According to DFT-PBEsol, BaTiP2O8 (P-3m1) has a c33 of 84.17 GPa, a c44 of 40.90 GPa, a VRH Poisson's ratio of 0.274, an aggregate compressional wave velocity VP of 5.979 km/s, an aggregate shear-wave velocity VS of 3.338 km/s and a Debye characteristic temperature from elastic data of 459.4 K.
At the HISS level, CrCoPt2 (P4/mmm, no. 123) (remark: doubtful: the cell isn't fully relaxed) shows a D(E) averaged from about 0.2 eV below to about 0.2 eV above EF of 0.451 states/eV per atom, a spin polarisation in the vicinity of the Fermi level of 19.98 % and a maximum local spin moment of 3.641 μ_B.
According to DFT (LDA), K2CdGeS4 (I-4, no. 82) (with the lattice vectors of K2CdGeSe4) has a computed VBM–CBM gap of 1.88 eV.
According to DFT-PBEsol, Cu2InAlSeS3 (P1) has a directionally averaged hole effective mass (harmonic mean) of 0.389 mₑ, an isotropic shear modulus μ (Hill approximation) of 29.23 GPa, a modulus of elasticity (Hill average) of 78.05 GPa, a largest normal-mode wavenumber at the simulation cell's Brillouin-zone center of 415.6 1/cm, a mixing enthalpy with respect to I-4 Cu2InAlS4 and I-4 Cu2InAlSe4 of 3.222 meV/atom and a VRH Poisson's ratio of 0.335.
According to DFT-r2SCAN, Zr3Pt (Pm-3n) has a mean atomic volume of 20.1 Å3/atom.
According to DFT-HSE06, BaCu2S2 (I41/amd) (-3% biaxial strain in the (001) plane) has a computed smallest direct gap of 2.657 eV. Measurements on unstrained BaCu2S2 (α, Pnma) find a band gap of 2.3 eV.
At the DFT-r2SCAN level, MgInGa4Se8 (F-43m, no. 216) shows a mean atomic volume of 23.6 Å3/atom.
According to mTASK, VRhGe (F-43m, no. 216) has a directionally averaged hole effective mass (harmonic mean) of 1.005 mₑ.
According to DFT-HSE06, KNi2Se2 (I4/mmm, no. 139) (at a pressure of 12 GPa) has a D(E) averaged from about 0.2 eV below to about 0.2 eV above EF of 0.548 states/eV per atom.
According to DFT-HSE06, LiTiPtAl (F-43m) (on the lattice of LiTiPtGa) has a computed VBM–CBM gap of 1.71 eV.
At the DFT (LDA) level, Ga2Te5 (C2/m) (remark: doubtful: the gap is so narrow that the bands may be inverted) shows a directionally averaged hole effective mass (harmonic mean) of 0.230 mₑ.
At the PET-OMat-S+D3(BJ) (machine-learned potential) level, GaBr2I (P-1, no. 2) (at a pressure of 2 GPa) shows a mean atomic volume of 30.5 Å3/atom.